DFT results

## amorphous InGaZnO4 (a-InGaZnO4), O atom (neighbours Ga at 1.85 Å (which has 3 O), In at 2.07 Å (6 O), In at 2.08 Å (5 O); 2.69 Å from the defect) at an O vacancy holding one H (charge +1; as H on metal; the missing O was bonded to 2 Ga and 1 Zn; nearest metals Ga at 1.8 Å, Zn at 2.0 Å, Ga at 2.8 Å, In at 2.9 Å and In at 3.4 Å)
r2SCAN ΔSCF results
remark: not checked against measurements; a learned potential made the glass; includes a lasting rearrangement of the glass; without the cell's charged background, about 0.2 eV higher per unit of positive charge
O 1s chemical shift in binding energy, referenced to the average of all O sites in the defect-free film: 0.18 eV